Relaxed structures from a DFT study of the reaction O-H* + HfCl4 → O-HfCl3* + HCl (first ligand exchange) on hydroxylated monoclinic HfO2(-111), with 2.3 terminal OH, 2.3 bridging OH and 2.3 H2O per nm²

They can include metastable forms, forms that only their symmetry keeps from distorting, and reference structures, such as a clean host or a free molecule. Many lattices were held, and may come from another functional. Learned potentials proposed many of the starting structures, and made any amorphous part.

A slab (4 Cl, 24 H, 37 Hf and 84 O atoms), relaxed in r2SCAN+rVV10 with the first 54 atoms held:
149
Lattice="11.8704 0 0 -4.9449 11.0328 0 0 0 27.5" pbc="T T F"
H 5.781 0.335 6.001
H 0.175 4.016 6.001
H 6.436 7.677 6
H 2.74 1.61 6.149
H 3.403 8.965 6.148
O 3.085 2.509 6.249
H 2.27 3.106 6.204
H 9.008 5.277 6.155
H 8.532 6.772 6.205
O 3.746 9.864 6.249
H 2.931 10.46 6.204
O -2.521 6.178 6.25
O 6.57 0.337 6.549
O 7.226 7.679 6.548
O 0.965 4.016 6.55
H 7.351 2.435 6.778
H 1.745 6.111 6.779
H -3.86 9.795 6.774
O 7.866 3.129 7.224
O 2.26 6.805 7.224
O -3.345 10.486 7.223
O 10.631 0.476 7.784
O 5.025 4.154 7.785
O -0.58 7.831 7.784
O 4.208 0.469 7.934
O -1.397 4.146 7.936
O 4.867 7.824 7.935
Hf 9.511 2.274 8.338
Hf 3.906 5.952 8.338
Hf -1.699 9.63 8.337
Hf 3.778 2.548 8.42
Hf -1.828 6.225 8.42
Hf 4.438 9.903 8.42
O 8.237 0.675 8.486
O 2.632 4.353 8.487
O -2.974 8.031 8.483
Hf 6.253 0.118 8.597
O 1.75 1.951 8.561
Hf 0.649 3.796 8.598
O 8.016 5.628 8.565
Hf 6.913 7.473 8.598
O 2.41 9.307 8.561
Hf 0.501 0.396 8.899
Hf 6.766 4.074 8.9
Hf 1.161 7.751 8.899
O 5.815 2.093 9.198
O 0.21 5.771 9.199
O 6.476 9.449 9.198
O -0.583 2.231 9.48
O 5.682 5.909 9.48
O 0.077 9.586 9.479
O 8.479 3.11 9.806
O 2.873 6.789 9.806
O -2.731 10.466 9.805
O -1.856 6.552 10.448
O 4.415 10.221 10.449
O 3.735 2.846 10.46
O 6.616 0.184 10.838
O 1.016 3.84 10.833
O 7.284 7.532 10.843
O 0.208 0.299 11.018
O 6.466 3.965 11.021
O 0.857 7.643 11.027
Hf 5.456 1.999 11.35
Hf -0.139 5.672 11.347
Hf 6.13 9.356 11.353
O -1.409 4.086 11.54
O 4.203 0.411 11.577
Hf -0.272 2.301 11.61
Hf 5.994 5.978 11.614
O 4.865 7.771 11.561
Hf 0.398 9.658 11.645
O 9.644 1.695 11.845
Hf 8.513 3.504 11.801
O 4.043 5.353 11.817
Hf 2.904 7.167 11.797
Hf -2.689 10.861 11.819
O -1.548 9.045 11.884
Hf 8.393 0.098 12.023
Hf 2.784 3.773 12.047
Hf -2.818 7.454 12.034
O 2.44 9.176 12.34
O 1.741 1.815 12.4
O 8.024 5.492 12.371
O 7.222 1.951 12.593
O 1.638 5.599 12.569
O -3.953 9.332 12.571
O 4.496 2.883 12.949
O -1.161 6.482 12.922
O 5.163 10.262 12.922
O -0.233 2.751 13.628
O 6.023 6.351 13.618
O 0.468 10.099 13.655
O 8.825 3.572 13.927
O 3.28 7.249 13.89
O 2.621 0.003 14.026
O 8.038 0.011 14.154
O 2.439 3.679 14.204
O -3.192 7.36 14.167
Hf 1.44 1.758 14.537
Hf 7.75 5.414 14.504
O 0.828 7.501 14.464
Hf 2.177 9.028 14.471
Hf 7.579 1.989 14.715
O 0.214 0.162 14.788
O 6.48 3.839 14.804
Hf 1.996 5.719 14.762
Hf -3.604 9.357 14.773
Hf -1.116 6.925 14.933
O 6.302 8.772 14.885
Hf 5.136 10.61 14.949
Hf 4.492 3.31 14.969
O 5.59 1.445 15.068
Hf -1.288 3.537 15.125
O 0.081 5.113 15.106
Hf 4.998 7.211 15.099
Hf -0.573 10.82 15.205
O -1.57 8.95 15.333
O 4.05 5.296 15.406
O 9.547 1.647 15.451
O -2.379 5.318 15.606
O 3.926 9.013 15.597
O 3.11 1.746 15.911
O 1.174 9.88 16.075
O 0.283 2.583 16.151
O 6.654 6.337 16.179
O 2.099 6.793 16.563
H 7.189 6.988 16.661
O -3.894 9.27 16.824
O 7.403 2.33 16.922
H 0.231 2.049 16.964
H 0.633 7.002 16.989
O -0.387 7.125 17.039
H 1.343 9.726 17.006
O 4.891 3.174 17.15
H 6.691 10.028 17.126
O 5.761 10.485 17.105
H 6.481 2.547 17.225
H 2.566 6.312 17.258
H -0.548 8.03 17.339
H -3.168 9.496 17.419
H 5.03 4.045 17.547
H 7.928 1.931 17.622
H 5.175 9.918 17.62
Cl -0.881 10.707 17.842
Hf 3.226 2.099 17.991
Cl 2.187 4.236 18.228
Cl 1.153 1.083 18.717
Cl 4.457 2.153 20.02

A slab (4 Cl, 24 H, 37 Hf and 84 O atoms), relaxed in r2SCAN+rVV10 with the first 54 atoms held:
149
Lattice="11.8704 0 0 -4.9449 11.0328 0 0 0 27.5" pbc="T T F"
H 5.781 0.335 6.001
H 0.175 4.016 6.002
H 6.436 7.677 6
H 2.74 1.61 6.149
H 3.403 8.965 6.148
O 3.085 2.509 6.249
H 2.27 3.106 6.204
H 9.008 5.277 6.155
H 8.532 6.772 6.204
O 3.746 9.864 6.249
H 2.93 10.46 6.204
O -2.521 6.178 6.25
O 6.57 0.337 6.549
O 7.226 7.679 6.548
O 0.964 4.016 6.55
H 7.351 2.435 6.778
H 1.745 6.111 6.779
H -3.86 9.795 6.774
O 7.866 3.129 7.224
O 2.26 6.805 7.224
O -3.345 10.486 7.223
O 10.631 0.476 7.784
O 5.026 4.154 7.785
O -0.58 7.831 7.784
O 4.208 0.469 7.934
O -1.398 4.146 7.936
O 4.867 7.824 7.936
Hf 9.511 2.274 8.338
Hf 3.906 5.952 8.338
Hf -1.699 9.63 8.337
Hf 3.778 2.548 8.42
Hf -1.828 6.225 8.42
Hf 4.438 9.903 8.42
O 8.237 0.675 8.486
O 2.632 4.353 8.487
O -2.974 8.031 8.483
Hf 6.253 0.118 8.598
O 1.75 1.951 8.561
Hf 0.649 3.796 8.598
O 8.016 5.628 8.565
Hf 6.913 7.473 8.598
O 2.41 9.307 8.561
Hf 0.501 0.396 8.9
Hf 6.766 4.074 8.9
Hf 1.161 7.751 8.899
O 5.815 2.093 9.198
O 0.21 5.771 9.199
O 6.476 9.449 9.198
O -0.583 2.231 9.48
O 5.682 5.909 9.48
O 0.077 9.586 9.479
O 8.479 3.11 9.806
O 2.873 6.789 9.806
O -2.731 10.466 9.805
O 3.737 2.848 10.459
O -1.868 6.522 10.454
O 4.406 10.195 10.459
O 6.615 0.169 10.836
O 1.013 3.835 10.839
O 7.279 7.538 10.842
O 0.205 0.284 11.022
O 6.468 3.97 11.026
O 0.86 7.644 11.018
Hf -0.136 5.673 11.35
Hf 5.454 2.003 11.352
Hf 6.124 9.347 11.354
O 4.199 0.415 11.587
Hf -0.268 2.291 11.624
O -1.393 4.09 11.606
Hf 5.997 5.981 11.644
O 4.863 7.772 11.588
Hf 0.388 9.648 11.606
O 9.638 1.681 11.804
Hf 8.515 3.504 11.802
O 4.047 5.357 11.831
Hf 2.911 7.159 11.813
O -1.579 9.047 11.819
Hf -2.701 10.853 11.807
Hf 8.396 0.092 12.02
Hf 2.785 3.768 12.048
Hf -2.818 7.447 12.035
O 1.753 1.804 12.396
O 8.032 5.495 12.378
O 2.421 9.161 12.368
O 7.235 1.939 12.564
O 1.636 5.611 12.557
O -3.989 9.303 12.615
O 4.503 2.897 12.946
O -1.095 6.61 12.914
O 5.194 10.274 12.955
O -0.285 2.578 13.65
O 6.042 6.386 13.646
O 0.401 10.018 13.616
O 8.838 3.554 13.916
O -2.402 10.925 13.944
O 3.235 7.248 13.951
O 8.02 0.002 14.136
O 2.391 3.639 14.171
O -3.167 7.362 14.182
Hf 7.72 5.392 14.53
Hf 2.131 9.056 14.488
Hf 1.469 1.718 14.551
Hf 7.598 1.965 14.688
O 6.51 3.764 14.784
O -0.01 5.079 14.844
Hf 1.987 5.638 14.764
O 0.887 7.488 14.802
Hf -3.635 9.326 14.752
Hf -1.133 6.892 14.947
O 0.241 0.125 15.017
O 5.633 1.396 14.961
Hf 4.481 3.239 14.986
Hf 5.125 10.606 14.976
Hf -1.287 3.512 15.114
O 6.304 8.761 15.068
Hf -0.619 10.866 15.092
Hf 4.969 7.178 15.194
O 4.011 5.251 15.287
O 9.569 1.625 15.458
O -1.607 9.003 15.477
O -2.369 5.319 15.582
O 3.869 9.058 15.558
O 3.232 1.635 15.661
O 0.391 2.703 16.183
O 6.604 6.101 16.174
O 1.008 9.945 16.182
H 0.896 3.415 16.622
H 1.546 10.567 16.693
O 1.651 5.368 16.796
O 7.254 1.616 16.898
O -3.648 9.044 16.997
H 6.481 2.202 17.117
O 5.265 3.53 17.112
H 0.359 6.288 17.144
O -0.419 6.943 17.097
H 0.007 7.811 17.181
H -2.717 8.868 17.207
O 5.392 10.503 17.267
H 2.402 5.505 17.389
H 7.975 1.937 17.468
H 7.703 8.407 17.549
H 5.197 9.618 17.617
H 6.258 10.768 17.604
Cl 4.313 7.1 17.732
H 4.666 3.25 17.822
Hf 6.242 5.316 17.973
Cl 8.295 4.067 18.254
Cl 7.306 7.16 19.183
Cl 4.951 4.561 19.881

A slab (4 Cl, 24 H, 37 Hf and 84 O atoms), relaxed in r2SCAN+rVV10 with the first 54 atoms held:
149
Lattice="11.8704 0 0 -4.9449 11.0328 0 0 0 27.5" pbc="T T F"
H 5.781 0.335 6.001
H 0.175 4.016 6.001
H 6.436 7.677 6
H 2.74 1.61 6.149
H 3.403 8.965 6.148
O 3.085 2.509 6.249
H 2.27 3.106 6.204
H 9.008 5.277 6.155
H 8.532 6.772 6.205
O 3.746 9.864 6.249
H 2.931 10.46 6.204
O -2.521 6.178 6.25
O 6.57 0.337 6.549
O 7.226 7.679 6.548
O 0.965 4.016 6.55
H 7.351 2.435 6.778
H 1.745 6.111 6.779
H -3.86 9.795 6.774
O 7.866 3.129 7.224
O 2.26 6.805 7.224
O -3.345 10.486 7.223
O 10.631 0.476 7.784
O 5.025 4.154 7.785
O -0.58 7.831 7.784
O 4.208 0.469 7.934
O -1.397 4.146 7.936
O 4.867 7.824 7.935
Hf 9.511 2.274 8.338
Hf 3.906 5.952 8.338
Hf -1.699 9.63 8.337
Hf 3.778 2.548 8.42
Hf -1.828 6.225 8.42
Hf 4.438 9.903 8.42
O 8.237 0.675 8.486
O 2.632 4.353 8.487
O -2.974 8.031 8.483
Hf 6.253 0.118 8.597
O 1.75 1.951 8.561
Hf 0.649 3.796 8.598
O 8.016 5.628 8.565
Hf 6.913 7.473 8.598
O 2.41 9.307 8.561
Hf 0.501 0.396 8.899
Hf 6.766 4.074 8.9
Hf 1.161 7.751 8.899
O 5.815 2.093 9.198
O 0.21 5.771 9.199
O 6.476 9.449 9.198
O -0.583 2.231 9.48
O 5.682 5.909 9.48
O 0.077 9.586 9.479
O 8.479 3.11 9.806
O 2.873 6.789 9.806
O -2.731 10.466 9.805
O 3.755 2.868 10.448
O -1.87 6.525 10.462
O 4.411 10.228 10.45
O 6.624 0.176 10.842
O 1.011 3.862 10.838
O 7.282 7.519 10.834
O 0.196 0.286 11.028
O 6.474 3.977 11.018
O 0.861 7.645 11.02
Hf 6.126 9.348 11.348
Hf 5.47 2.002 11.354
Hf -0.15 5.679 11.352
O 4.855 7.763 11.537
O 4.204 0.416 11.559
Hf -0.26 2.301 11.643
O -1.401 4.09 11.581
Hf 5.993 5.977 11.606
Hf 0.387 9.659 11.616
Hf 8.523 3.503 11.82
O 4.037 5.374 11.844
Hf 2.906 7.184 11.799
O -1.563 9.032 11.814
Hf -2.701 10.844 11.797
O 9.664 1.687 11.882
Hf 8.392 0.096 12.035
Hf 2.79 3.775 12.022
Hf -2.82 7.451 12.05
O 1.781 1.821 12.339
O 8.013 5.494 12.398
O 2.414 9.172 12.374
O 7.258 1.971 12.568
O 1.613 5.63 12.595
O -3.967 9.272 12.573
O 4.498 2.906 12.919
O 5.103 10.148 12.931
O -1.101 6.578 12.955
O 6.029 6.427 13.619
O 0.416 10.034 13.625
O -0.194 2.732 13.652
O 3.207 7.254 13.92
O -2.319 10.921 13.887
O 8.898 3.677 14.023
O 8.021 0.01 14.17
O 2.434 3.693 14.157
O -3.166 7.356 14.213
O 0.168 0.14 14.451
Hf 1.52 1.667 14.471
Hf 7.704 5.43 14.528
Hf 2.141 9.099 14.508
O 6.478 3.849 14.717
Hf 1.968 5.663 14.717
Hf 7.607 2.005 14.774
Hf -3.599 9.398 14.763
O 5.637 1.437 14.907
O 0.888 7.515 14.867
Hf 5.156 10.608 14.94
Hf 4.469 3.258 14.954
O -0.032 5.122 15.043
Hf -1.116 6.987 14.983
Hf 4.973 7.225 15.103
O 6.357 8.794 15.15
Hf -0.607 10.899 15.113
Hf -1.226 3.458 15.199
O 9.644 1.598 15.343
O -1.548 8.974 15.413
O 3.937 5.356 15.461
O 3.27 1.664 15.576
O 3.887 8.997 15.606
O 9.357 5.42 15.919
O 0.502 2.496 16.073
O 6.508 6.229 16.161
O 1.059 10.035 16.181
O -3.474 10.509 16.538
H 1.582 10.707 16.651
O 7.319 1.88 16.814
H 6.968 6.768 16.831
O 1.686 5.617 16.944
H 0.841 2.616 16.962
H 6.926 10.716 16.975
O 5.909 10.841 17.036
H 5.985 2.695 17.131
O 5.156 3.286 17.076
H 0.816 6.005 17.227
O -0.721 6.804 17.162
H -2.982 10.076 17.245
H 10.718 0.73 17.295
H 5.493 4.163 17.319
H 8.044 2.06 17.424
H 2.367 5.774 17.605
H -0.516 7.643 17.595
Cl -1.469 3.378 17.872
Hf -2.38 5.718 18.006
Cl 8.333 7.858 18.038
Cl 7.47 4.713 18.823
Cl -1.207 5.995 20.049

A slab (3 Cl, 23 H, 37 Hf and 84 O atoms), relaxed in r2SCAN+rVV10 with the first 54 atoms held:
147
Lattice="11.8704 0 0 -4.9449 11.0328 0 0 0 27.5" pbc="T T F"
H 5.781 0.335 6.001
H 0.175 4.016 6.001
H 6.436 7.677 6
H 2.74 1.61 6.149
H 3.403 8.965 6.148
O 3.085 2.509 6.249
H 2.27 3.106 6.204
H 9.008 5.277 6.155
H 8.532 6.772 6.205
O 3.746 9.864 6.249
H 2.931 10.46 6.204
O -2.521 6.178 6.25
O 6.57 0.337 6.549
O 7.226 7.679 6.548
O 0.965 4.016 6.55
H 7.351 2.435 6.778
H 1.745 6.111 6.779
H -3.86 9.795 6.774
O 7.866 3.129 7.224
O 2.26 6.805 7.224
O -3.345 10.486 7.223
O 10.631 0.476 7.784
O 5.025 4.154 7.785
O -0.58 7.831 7.784
O 4.208 0.469 7.934
O -1.397 4.146 7.936
O 4.867 7.824 7.935
Hf 9.511 2.274 8.338
Hf 3.906 5.952 8.338
Hf -1.699 9.63 8.337
Hf 3.778 2.548 8.42
Hf -1.828 6.225 8.42
Hf 4.438 9.903 8.42
O 8.237 0.675 8.486
O 2.632 4.353 8.487
O -2.974 8.031 8.483
Hf 6.253 0.118 8.597
O 1.75 1.951 8.561
Hf 0.649 3.796 8.598
O 8.016 5.628 8.565
Hf 6.913 7.473 8.598
O 2.41 9.307 8.561
Hf 0.501 0.396 8.899
Hf 6.766 4.074 8.9
Hf 1.161 7.751 8.899
O 5.815 2.093 9.198
O 0.21 5.771 9.199
O 6.476 9.449 9.198
O -0.583 2.231 9.48
O 5.682 5.909 9.48
O 0.077 9.586 9.479
O 8.479 3.11 9.806
O 2.873 6.789 9.806
O -2.731 10.466 9.805
O 4.402 10.222 10.446
O 3.744 2.863 10.457
O -1.852 6.539 10.46
O 6.616 0.166 10.829
O 1.017 3.867 10.842
O 7.285 7.511 10.834
O 0.2 0.303 11.022
O 6.471 3.973 11.024
O 0.868 7.64 11.025
Hf 6.123 9.356 11.346
Hf 5.463 1.998 11.356
Hf -0.143 5.676 11.36
O -1.409 4.091 11.549
O 4.202 0.416 11.58
Hf -0.269 2.319 11.637
Hf 6 5.975 11.61
O 4.862 7.768 11.562
Hf 0.396 9.651 11.61
Hf 8.516 3.487 11.819
O 4.035 5.373 11.828
Hf 2.91 7.177 11.803
O -1.556 9.034 11.833
Hf -2.706 10.851 11.799
O 9.665 1.687 11.87
Hf 8.388 0.1 12.03
Hf 2.792 3.78 12.039
Hf -2.814 7.451 12.035
O 1.756 1.83 12.362
O 8.04 5.485 12.39
O 2.43 9.168 12.379
O -3.972 9.294 12.534
O 7.234 1.94 12.559
O 1.626 5.618 12.624
O 4.5 2.92 12.938
O 5.134 10.231 12.914
O -1.088 6.528 12.971
O 6.035 6.364 13.615
O 0.432 10.028 13.61
O -0.191 2.853 13.661
O 3.257 7.26 13.93
O -2.356 10.93 13.907
O 8.84 3.543 13.96
O 8.032 0.002 14.174
O 2.442 3.699 14.206
O -3.173 7.405 14.167
Hf 1.498 1.714 14.487
Hf 7.763 5.397 14.503
Hf 2.141 9.075 14.516
O 0.202 0.148 14.609
O 0.869 7.481 14.721
Hf -3.625 9.375 14.747
Hf 7.595 1.985 14.783
Hf 2.076 5.689 14.76
O 5.618 1.431 14.864
O 6.503 3.836 14.857
O 6.283 8.799 14.924
Hf 5.126 10.599 14.941
Hf 4.492 3.244 14.982
Hf -1.143 7.041 14.985
Hf 5.027 7.219 15.1
Hf -0.597 10.899 15.071
Hf -1.285 3.46 15.224
O 9.631 1.626 15.417
O 4.042 5.312 15.416
O -1.575 9.027 15.419
O -2.291 5.356 15.453
O 3.226 1.626 15.618
O 0.219 5.07 15.606
O 3.893 8.999 15.617
O 0.365 2.334 16.136
O 6.696 6.366 16.154
O 1.043 10.024 16.161
H 1.574 10.69 16.636
H 7.205 7.02 16.658
O 7.282 1.728 16.826
O -3.884 9.317 16.807
H 0.86 2.64 16.919
O 2.123 6.305 16.881
H 11.135 0.652 17.097
O 5.128 3.137 17.127
O -0.738 7.036 17.113
H 6.692 10.187 17.14
O 5.866 10.768 17.051
H 5.973 2.578 17.201
H 2.942 5.986 17.284
H 8.055 1.787 17.398
H -3.108 9.333 17.374
H -0.655 7.89 17.551
Hf 0.421 5.443 17.695
H 4.474 2.844 17.773
Cl -1.493 3.83 17.926
Cl 2.018 3.638 18.342
Cl 0.465 6.441 19.844

A slab (3 Cl, 23 H, 37 Hf and 84 O atoms), relaxed in r2SCAN+rVV10 with the first 54 atoms held:
147
Lattice="11.8704 0 0 -4.9449 11.0328 0 0 0 27.5" pbc="T T F"
H 5.781 0.335 6.001
H 0.175 4.016 6.001
H 6.436 7.677 6
H 2.74 1.61 6.149
H 3.403 8.965 6.148
O 3.085 2.509 6.249
H 2.27 3.106 6.204
H 9.008 5.277 6.155
H 8.532 6.772 6.205
O 3.746 9.864 6.249
H 2.931 10.46 6.204
O -2.521 6.178 6.25
O 6.57 0.337 6.549
O 7.226 7.679 6.548
O 0.965 4.016 6.55
H 7.351 2.435 6.778
H 1.745 6.111 6.779
H -3.86 9.795 6.774
O 7.866 3.129 7.224
O 2.26 6.805 7.224
O -3.345 10.486 7.223
O 10.631 0.476 7.784
O 5.025 4.154 7.785
O -0.58 7.831 7.784
O 4.208 0.469 7.934
O -1.397 4.146 7.936
O 4.867 7.824 7.935
Hf 9.511 2.274 8.338
Hf 3.906 5.952 8.338
Hf -1.699 9.63 8.337
Hf 3.778 2.548 8.42
Hf -1.828 6.225 8.42
Hf 4.438 9.903 8.42
O 8.237 0.675 8.486
O 2.632 4.353 8.487
O -2.974 8.031 8.483
Hf 6.253 0.118 8.597
O 1.75 1.951 8.561
Hf 0.649 3.796 8.598
O 8.016 5.628 8.565
Hf 6.913 7.473 8.598
O 2.41 9.307 8.561
Hf 0.501 0.396 8.899
Hf 6.766 4.074 8.9
Hf 1.161 7.751 8.899
O 5.815 2.093 9.198
O 0.21 5.771 9.199
O 6.476 9.449 9.198
O -0.583 2.231 9.48
O 5.682 5.909 9.48
O 0.077 9.586 9.479
O 8.479 3.11 9.806
O 2.873 6.789 9.806
O -2.731 10.466 9.805
O 4.403 10.224 10.447
O 3.745 2.868 10.456
O -1.851 6.543 10.459
O 6.618 0.165 10.829
O 1.019 3.868 10.842
O 7.284 7.513 10.832
O 0.2 0.304 11.022
O 6.471 3.974 11.023
O 0.869 7.641 11.026
Hf 6.124 9.356 11.346
Hf 5.463 1.998 11.354
Hf -0.143 5.677 11.36
O -1.41 4.091 11.54
O 4.201 0.416 11.57
Hf -0.269 2.321 11.637
Hf 6 5.977 11.609
O 4.86 7.769 11.557
Hf 0.396 9.654 11.611
Hf 8.516 3.488 11.816
O 4.038 5.372 11.836
Hf 2.908 7.176 11.804
O -1.553 9.036 11.84
Hf -2.705 10.853 11.8
O 9.666 1.687 11.872
Hf 8.389 0.099 12.031
Hf 2.792 3.78 12.04
Hf -2.813 7.455 12.033
O 1.757 1.833 12.362
O 8.041 5.49 12.381
O 2.43 9.167 12.382
O -3.972 9.296 12.534
O 7.234 1.938 12.556
O 1.625 5.619 12.626
O 4.495 2.905 12.94
O 5.133 10.224 12.918
O -1.095 6.523 12.968
O 6.04 6.384 13.613
O 0.442 10.057 13.61
O -0.184 2.864 13.656
O 3.26 7.255 13.934
O -2.353 10.934 13.906
O 8.852 3.549 13.951
O 8.033 0.007 14.178
O 2.448 3.71 14.209
O -3.174 7.41 14.168
Hf 1.498 1.719 14.486
Hf 7.769 5.399 14.487
Hf 2.142 9.078 14.516
O 0.203 0.151 14.602
O 0.865 7.487 14.701
Hf 7.607 1.995 14.775
O 6.502 3.848 14.788
Hf 2.072 5.694 14.769
Hf -3.619 9.381 14.75
O 5.63 1.444 14.919
O 6.291 8.798 14.95
Hf 5.131 10.603 14.943
Hf 4.488 3.24 14.983
Hf -1.144 7.044 14.983
Hf 5.026 7.224 15.097
Hf -0.595 10.906 15.078
Hf -1.279 3.469 15.22
O 9.645 1.628 15.398
O -1.57 9.034 15.411
O 4.046 5.316 15.454
O -2.296 5.359 15.451
O 3.231 1.63 15.605
O 0.213 5.084 15.603
O 3.893 9.003 15.615
O 0.37 2.345 16.134
O 6.676 6.328 16.174
O 1.041 10.009 16.162
H 7.196 6.98 16.67
H 1.569 10.644 16.674
O 7.338 1.843 16.826
O -3.865 9.355 16.81
H 0.867 2.664 16.913
O 2.094 6.35 16.875
O 5.87 10.78 17.05
H 11.131 0.666 17.101
O 5.178 3.208 17.118
O -0.762 7.051 17.105
H 6.703 10.207 17.138
H 6.045 2.668 17.157
H 2.905 6.036 17.295
H 8.112 1.897 17.397
H 5.413 4.104 17.392
H -3.092 9.383 17.38
H -0.679 7.907 17.537
Hf 0.404 5.459 17.704
Cl -1.517 3.839 17.915
Cl 1.988 3.691 18.335
Cl 0.42 6.477 19.843

A slab (3 Cl, 23 H, 37 Hf and 84 O atoms), relaxed in r2SCAN+rVV10 with the first 54 atoms held:
147
Lattice="11.8704 0 0 -4.9449 11.0328 0 0 0 27.5" pbc="T T F"
H 5.781 0.335 6.001
H 0.175 4.016 6.001
H 6.436 7.677 6
H 2.74 1.61 6.149
H 3.403 8.965 6.148
O 3.085 2.509 6.249
H 2.27 3.106 6.204
H 9.008 5.277 6.155
H 8.532 6.772 6.205
O 3.746 9.864 6.249
H 2.931 10.46 6.204
O -2.521 6.178 6.25
O 6.57 0.337 6.549
O 7.226 7.679 6.548
O 0.965 4.016 6.55
H 7.351 2.435 6.778
H 1.745 6.111 6.779
H -3.86 9.795 6.774
O 7.866 3.129 7.224
O 2.26 6.805 7.224
O -3.345 10.486 7.223
O 10.631 0.476 7.784
O 5.025 4.154 7.785
O -0.58 7.831 7.784
O 4.208 0.469 7.934
O -1.397 4.146 7.936
O 4.867 7.824 7.935
Hf 9.511 2.274 8.338
Hf 3.906 5.952 8.338
Hf -1.699 9.63 8.337
Hf 3.778 2.548 8.42
Hf -1.828 6.225 8.42
Hf 4.438 9.903 8.42
O 8.237 0.675 8.486
O 2.632 4.353 8.487
O -2.974 8.031 8.483
Hf 6.253 0.118 8.597
O 1.75 1.951 8.561
Hf 0.649 3.796 8.598
O 8.016 5.628 8.565
Hf 6.913 7.473 8.598
O 2.41 9.307 8.561
Hf 0.501 0.396 8.899
Hf 6.766 4.074 8.9
Hf 1.161 7.751 8.899
O 5.815 2.093 9.198
O 0.21 5.771 9.199
O 6.476 9.449 9.198
O -0.583 2.231 9.48
O 5.682 5.909 9.48
O 0.077 9.586 9.479
O 8.479 3.11 9.806
O 2.873 6.789 9.806
O -2.731 10.466 9.805
O -1.862 6.547 10.446
O 3.753 2.86 10.461
O 4.404 10.218 10.456
O 6.622 0.189 10.841
O 1.02 3.833 10.834
O 7.277 7.521 10.829
O 0.206 0.296 11.023
O 6.473 3.962 11.025
O 0.86 7.659 11.022
Hf -0.142 5.678 11.347
Hf 5.462 1.998 11.359
Hf 6.123 9.353 11.355
O 4.196 0.413 11.549
Hf -0.265 2.298 11.61
O -1.403 4.091 11.559
Hf 6.001 5.974 11.61
O 4.863 7.771 11.58
Hf 0.391 9.674 11.637
O 9.641 1.695 11.829
Hf 8.515 3.5 11.803
O 4.049 5.356 11.833
Hf 2.899 7.173 11.799
Hf -2.694 10.843 11.818
O -1.545 9.042 11.871
Hf 8.398 0.102 12.038
Hf 2.791 3.775 12.035
Hf -2.822 7.454 12.03
O 1.774 1.808 12.389
O 8.035 5.491 12.379
O 2.416 9.186 12.362
O 1.634 5.616 12.535
O 7.232 1.941 12.623
O -3.976 9.295 12.558
O -1.133 6.55 12.916
O 5.16 10.274 12.937
O 4.517 2.851 12.97
O -0.229 2.692 13.615
O 6.037 6.351 13.61
O 0.469 10.21 13.661
O 8.863 3.584 13.93
O 3.249 7.253 13.907
O -2.37 10.898 13.959
O 8.047 0.021 14.204
O 2.431 3.728 14.167
O -3.178 7.358 14.175
Hf 1.498 1.719 14.501
Hf 7.747 5.398 14.516
Hf 2.158 9.07 14.486
O 0.861 7.504 14.604
O 6.475 3.804 14.72
Hf 1.982 5.7 14.749
Hf 7.681 2.013 14.757
Hf -3.616 9.341 14.782
O 0.237 0.159 14.851
O 0.022 5.123 14.935
Hf -1.138 6.923 14.943
O 6.279 8.787 14.864
Hf 4.463 3.363 14.984
Hf 5.152 10.6 14.98
Hf -1.238 3.543 15.101
Hf 5.009 7.222 15.07
Hf -0.625 10.816 15.224
O 9.647 1.634 15.412
O 4.033 5.349 15.414
O -1.58 8.983 15.417
O 3.313 1.678 15.452
O 5.823 1.395 15.605
O -2.372 5.323 15.617
O 3.887 8.982 15.618
O 1.027 9.692 16.135
O 0.425 2.678 16.154
O 6.649 6.347 16.161
H 7.179 7.011 16.637
H 0.934 3.314 16.679
O 1.735 5.674 16.81
O -3.928 9.094 16.826
O 7.731 2.628 16.878
H 1.52 9.993 16.921
O 4.867 3.36 17.11
H 0.436 6.523 17.138
O -0.4 7.093 17.051
H -0.087 8.014 17.102
O 5.787 10.495 17.125
H 6.634 9.939 17.199
H 8.548 2.292 17.271
H 2.508 5.683 17.38
H -3.155 9.156 17.398
H 4.95 4.212 17.552
Hf 6.028 1.77 17.694
H 5.132 10.198 17.77
Cl 4.113 0.155 17.926
Cl 2.676 10.997 18.352
Cl 6.06 2.786 19.835
